compound; space group; theory; density ρ [g cm⁻³]; formation energy ΔEcp relative to the most competing phases [meV/atom]; cohesive energy of the solid [eV/atom]; electronic DOS g(EF) [per eV per atom]; experimental value
intermetallic TaBe2; #191; r²SCAN; 9.70; 21; 5.41; 0.30; TaBe2 (Fd-3m): density = 8.95 g/cm³ (given as specific gravity)